Task: estimate the DFT-r2SCAN result for ZrAg$_{2}$ (I4/mmm, #139) (fixed YAg$_{2}$ cell) (remark: doubtful).
Answer: ρλ along the c-axis 83.78 10⁻¹⁶ Ω m²

Q: What does DFT-PBEsol give for AgAlSiS4 (I-4)?
A: The bulk modulus B is 43 GPa.